Calculated properties

GaIrLiTa (F-43m) was studied in r2SCAN+rVV10, where its bulk modulus equals 198 GPa.
Within r2SCAN+U, Magnéli phase O11Ti6 (P-1) is found to have a largest atomic moment of 0.58 μB, a magnetisation of 0.00 T and a lead of parallel spins over the best other order of -3 meV per magnetic atom.
Within DFT (r2SCAN), N7P3Sb2 (C2/c) is found to have a net moment of 0.00 μB per atom.
Ni3O14Y4Zr (R-3m) was studied in r2SCAN+U, where its bulk modulus equals 202 GPa.
F4HP (Cmcm) was studied in BSE on r2SCAN, where its linear dichroism of the P K edge equals 1.58 Mb and its depth of the P K edge's first peak under the conduction band by the Bethe-Salpeter equation equals 6.7 eV.
Within DFT (r2SCAN), AuLa2Si3 (P-6m2) is found to have a computed band gap of 0.00 eV.
Within hybrid DFT (HSE06), F4Fe (I4_1/a) is found to have a computed band gap of 3.46 eV.
Within hybrid DFT (HSE06), B2Mg2O12TeZr2 (C2) (temperature: 300) is found to have a lattice thermal conductivity in its best direction at 300 K by the Boltzmann equation in HSE06 of 7.36 W/(m K), a mean lattice thermal conductivity with one isotope of each element at 300 K by the Boltzmann equation in HSE06 of 7.00 W/(m K), a share of the heat-carrying phonons' scattering that is by four-phonon collisions at 300 K by the Boltzmann equation in HSE06 of 2.4 %, a free path beyond which half of the heat is carried at 300 K by the Boltzmann equation in HSE06 of 42.9 nm, a lattice thermal conductivity along a at 300 K by the Boltzmann equation in HSE06 of 7.33 W/(m K) and a lattice thermal conductivity along b at 300 K by the Boltzmann equation in HSE06 of 6.40 W/(m K).
Within DFT (r2SCAN), Mo2O8SnW (Cm) is found to have a shear modulus of 118 GPa and a Young's modulus of 297 GPa.
Br3OTb2(20-1) surface (C2/m) was studied in r2SCAN+rVV10 (remark: 4f levels left out), where its ionization potential equals 4.06 eV.
CaCuO3 (Pnma) was studied in DFT (r2SCAN), where its net moment equals 0.00 μB per atom.
Within DFT (r2SCAN), behierite (BO4Ta) (temperature: 300) is found to have a lattice thermal conductivity in its best direction at 300 K by the Boltzmann equation in r2SCAN of 52.04 W/(m K), a mean lattice thermal conductivity with one isotope of each element at 300 K by the Boltzmann equation in r2SCAN of 46.30 W/(m K), a share of the heat-carrying phonons' scattering that is by four-phonon collisions at 300 K by the Boltzmann equation in r2SCAN of 2.2 %, a free path beyond which half of the heat is carried at 300 K by the Boltzmann equation in r2SCAN of 191.1 nm, a lattice thermal conductivity along a at 300 K by the Boltzmann equation in r2SCAN of 43.19 W/(m K) and a lattice thermal conductivity along b at 300 K by the Boltzmann equation in r2SCAN of 43.19 W/(m K).
The (110) surface of L12 CoNi3 (Pm-3m) was studied in DFT (r2SCAN), where its surface energy equals 2.50 J/m².
LiO2Pr (P2_1/c) was studied in DFT (r2SCAN) (remark: 4f moments left out), where its net moment equals 0.00 μB per atom.
C8Li (P6/mmm) was studied in DFT (r2SCAN), where its phonon-limited resistivity at 300 K along the best direction in r2SCAN equals 2.64 μΩ cm, its ratio of the highest to the lowest resistivity by direction in r2SCAN equals 7.75, its phonon-limited resistivity at 77 K by Ziman's formula in r2SCAN equals 0.27 μΩ cm, its rise of the phonon-limited resistivity with temperature at 300 K in r2SCAN equals 0.645 % per K, its Drude lifetime of the electrons at 300 K in r2SCAN equals 46.5 fs and its plasma energy in r2SCAN equals 5.32 eV.
Within hybrid DFT (HSE06), CsNdS2 (P6_3/mmc) (remark: 4f levels left out) is found to have a computed band gap of 3.07 eV.
GeI2Y2 (R-3m) (temperature: 900, carriers: electrons, doping: 19) was studied in AMSET, without screening, in r2SCAN with spin-orbit coupling, where its mobility of electrons at 900 K by AMSET equals 16 cm²/(V s), its Seebeck coefficient with 10¹⁹ electrons per cm³ at 900 K by AMSET equals -301 μV/K and its peak power factor with electrons at 900 K by AMSET equals 29.2 μW/(cm K²).
BaMg3Zn2(11-21) surface (P6/mmm) was studied in DFT (r2SCAN), where its work function equals 3.05 eV.
Ag2Al2SSe3 (C2) was studied in DD-r2SCANH with spin-orbit coupling, where its computed band gap equals 2.97 eV.
Within r2SCAN+DMFT at 600 K with a fixed double counting, Co4InSc (F-43m) (double counting: fixed, bands: r2scan, kelvin: 600) is found to have a resistivity's change with a tenth of the assumed scattering rate of 45 % and a paramagnet's electronic thermal conductivity at 600 K by DMFT of 20.6 W/(m K).
PdPt4S5(151) surface (Cccm) was studied in DFT (r2SCAN), where its ionization potential equals 5.66 eV.
C2KLi (Pnma) was studied in DFT (r2SCAN), where its electronic permittivity by r2SCAN equals 2.89.
CaB2 (P6/mmm) was studied in DFT (r2SCAN), where its shear modulus equals 109 GPa and its Young's modulus equals 253 GPa.
orthorhombic GeS (Pnma) was studied in DFT (r2SCAN), where its net moment equals 0.00 μB per atom.